Relaxed structures from a DFT study of N on As's site next to Zn on Ga's site in GaAs (F-43m)

They can include metastable forms, forms that only their symmetry keeps from distorting, and reference structures, such as a clean host or a free molecule. Many lattices were held, and may come from another functional. Learned potentials proposed many of the starting structures, and made any amorphous part.

A supercell with the defect (107 As, 107 Ga, 1 N and 1 Zn atoms, charge -1), relaxed in r2SCAN:
216
Lattice="0 0 -17.0037 17.0042 0 0 0 -17.0043 0" pbc="T T T"
Ga 0.006 -16.994 -16.993
Ga 11.339 -17.002 -17.001
Ga 2.831 -14.168 -16.996
Ga 14.18 -14.161 -16.993
Ga 0.005 -11.332 -16.99
Ga 5.665 -11.336 -16.999
Ga 11.347 -11.331 -16.993
Ga 2.821 -8.516 -16.992
Ga 8.488 -8.508 -16.988
Ga 14.174 -8.506 -16.995
Ga 0.001 -5.673 -16.998
Ga 5.661 -5.676 -16.994
Ga 2.829 -2.849 -16.988
Ga 8.501 -2.836 -17.002
As 1.41 -15.564 -15.564
As 7.085 -15.587 -15.587
As 12.756 -15.585 -15.584
As 4.252 -12.75 -15.587
As 9.919 -12.75 -15.584
As 15.594 -12.747 -15.572
As 1.415 -9.922 -15.567
As 7.052 -9.914 -15.554
As 12.777 -9.927 -15.563
As 4.241 -7.096 -15.576
As 9.918 -7.09 -15.583
As 15.591 -7.085 -15.585
As 1.422 -4.284 -15.555
As 7.082 -4.254 -15.584
As 12.753 -4.252 -15.587
As 4.247 -1.418 -15.584
As 9.919 -1.417 -15.586
As 15.591 -1.417 -15.584
Ga 2.831 -16.997 -14.167
Ga 14.18 -16.994 -14.16
Ga 5.664 -14.171 -14.17
Ga 11.347 -14.161 -14.159
Ga 8.497 -11.334 -14.164
Ga 11.345 -8.506 -14.166
Ga 8.496 -5.676 -14.164
Ga 14.171 -5.673 -14.169
Ga 0.003 -2.841 -14.164
Ga 5.661 -2.841 -14.164
Ga 11.337 -2.835 -14.166
Ga 8.502 0 -14.166
Ga 0.027 -14.11 -14.109
Ga 2.819 -11.373 -14.14
Ga 14.231 -11.311 -14.109
Ga 5.604 -8.514 -14.108
Ga 16.97 -8.519 -14.139
Ga 2.824 -5.732 -14.108
As 4.251 -15.586 -12.75
As 7.078 -12.751 -12.751
As 15.59 -4.258 -12.75
As 1.416 -1.415 -12.75
As 9.919 -15.584 -12.749
As 15.593 -15.571 -12.747
As 1.39 -12.664 -12.667
As 12.768 -12.747 -12.746
As 4.156 -9.924 -12.668
As 9.921 -9.92 -12.75
As 15.675 -9.948 -12.665
As 1.414 -7.179 -12.668
As 7.074 -7.095 -12.745
As 12.755 -7.085 -12.749
As 4.242 -4.262 -12.745
As 9.917 -4.254 -12.749
As 7.082 -1.419 -12.749
As 12.756 -1.417 -12.749
Ga 2.817 -14.14 -11.373
Ga 14.202 -8.519 -11.371
Ga 0.004 -16.991 -11.331
Ga 5.664 -17 -11.336
Ga 11.347 -16.994 -11.33
Ga 8.496 -14.165 -11.333
Ga 14.231 -14.11 -11.309
Ga 5.643 -11.339 -11.339
Ga 11.35 -11.332 -11.331
Ga 8.499 -8.51 -11.33
Ga 5.622 -5.715 -11.33
Ga 11.342 -5.673 -11.335
Ga 17.002 -5.695 -11.338
Ga 2.827 -2.838 -11.33
Ga 8.491 -2.846 -11.332
Ga 14.176 -2.841 -11.333
Zn 0.256 -11.081 -11.079
Ga 2.618 -8.718 -11.082
As 1.413 -15.566 -9.923
As 7.051 -15.554 -9.915
As 12.776 -15.564 -9.926
As 9.92 -12.751 -9.92
As 4.155 -12.667 -9.926
As 15.673 -12.664 -9.946
N 1.48 -9.855 -9.856
As 7.073 -9.919 -9.919
As 12.773 -9.922 -9.921
As 4.185 -7.151 -9.916
As 15.672 -7.18 -9.923
As 9.921 -7.089 -9.919
As 1.417 -4.263 -9.919
As 7.06 -4.276 -9.922
As 12.785 -4.284 -9.914
As 4.247 -1.415 -9.919
As 9.917 -1.418 -9.918
As 15.59 -1.415 -9.92
Ga 2.618 -11.082 -8.718
Ga 0.254 -8.718 -8.718
Ga 2.82 -16.992 -8.516
Ga 8.487 -16.989 -8.507
Ga 14.173 -16.997 -8.505
Ga 11.344 -14.167 -8.505
Ga 5.603 -14.108 -8.514
Ga 16.967 -14.14 -8.519
Ga 14.2 -11.372 -8.516
Ga 8.499 -11.331 -8.509
Ga 5.656 -8.495 -8.495
Ga 11.348 -8.516 -8.515
Ga 2.842 -5.681 -8.494
Ga 8.501 -5.673 -8.505
Ga 14.232 -5.732 -8.512
Ga 0.006 -2.838 -8.509
Ga 5.663 -2.836 -8.505
Ga 11.352 -2.849 -8.507
As 1.41 -12.667 -7.181
As 4.185 -9.914 -7.151
As 15.672 -9.924 -7.18
As 1.421 -7.151 -7.151
As 4.24 -15.575 -7.096
As 9.917 -15.584 -7.089
As 15.59 -15.586 -7.085
As 12.754 -12.75 -7.084
As 7.073 -12.745 -7.095
As 9.921 -9.919 -7.089
As 7.085 -7.085 -7.084
As 12.765 -7.096 -7.095
As 4.251 -4.251 -7.084
As 9.921 -4.255 -7.089
As 15.595 -4.262 -7.094
As 1.416 -1.415 -7.089
As 7.081 -1.414 -7.089
As 12.756 -1.418 -7.089
Ga 0 -17 -5.672
Ga 5.659 -16.994 -5.677
Ga 8.495 -14.164 -5.676
Ga 14.17 -14.171 -5.672
Ga 2.822 -14.108 -5.733
Ga 5.621 -11.329 -5.715
Ga 11.341 -11.336 -5.671
Ga 17.001 -11.339 -5.693
Ga 2.841 -8.495 -5.68
Ga 8.501 -8.506 -5.672
Ga 14.233 -8.514 -5.732
Ga 0.006 -5.715 -5.715
Ga 5.669 -5.668 -5.667
Ga 11.346 -5.676 -5.676
Ga 2.83 -2.836 -5.673
Ga 8.503 -2.833 -5.672
Ga 14.176 -2.841 -5.675
Ga 11.336 0 -5.672
As 1.421 -15.554 -4.286
As 7.082 -15.584 -4.254
As 12.753 -15.587 -4.251
As 15.589 -12.751 -4.258
As 4.241 -12.745 -4.263
As 9.917 -12.75 -4.254
As 1.417 -9.919 -4.263
As 7.06 -9.922 -4.277
As 12.786 -9.914 -4.284
As 4.252 -7.085 -4.251
As 9.922 -7.089 -4.254
As 15.595 -7.095 -4.263
As 1.414 -4.277 -4.277
As 7.086 -4.25 -4.25
As 12.756 -4.254 -4.254
As 4.247 -1.414 -4.255
As 9.919 -1.417 -4.252
As 15.591 -1.419 -4.254
Ga 2.829 -16.989 -2.849
Ga 8.5 -17.002 -2.836
Ga 0.003 -14.165 -2.84
Ga 5.66 -14.164 -2.841
Ga 11.336 -14.167 -2.834
Ga 2.827 -11.331 -2.837
Ga 8.491 -11.332 -2.846
Ga 14.176 -11.334 -2.84
Ga 0.006 -8.51 -2.837
Ga 5.664 -8.506 -2.836
Ga 11.352 -8.508 -2.848
Ga 2.831 -5.673 -2.836
Ga 8.503 -5.672 -2.833
Ga 14.177 -5.676 -2.841
Ga 0.004 -2.846 -2.846
Ga 5.664 -2.833 -2.833
Ga 11.339 -2.836 -2.835
Ga 14.174 0 -2.834
As 4.247 -15.584 -1.419
As 9.919 -15.586 -1.417
As 15.591 -15.584 -1.417
As 1.416 -12.751 -1.416
As 7.082 -12.75 -1.42
As 12.756 -12.75 -1.417
As 4.247 -9.919 -1.416
As 9.918 -9.919 -1.418
As 15.59 -9.92 -1.416
As 1.417 -7.089 -1.416
As 7.082 -7.089 -1.415
As 12.757 -7.09 -1.418
As 4.247 -4.255 -1.415
As 9.919 -4.253 -1.417
As 15.591 -4.254 -1.419
As 1.417 -1.418 -1.419
As 7.084 -1.417 -1.417
As 12.755 -1.417 -1.417
Ga 8.502 -14.167 0
Ga 11.337 -5.673 0
Ga 14.174 -2.835 0.001
Ga 5.664 0 0
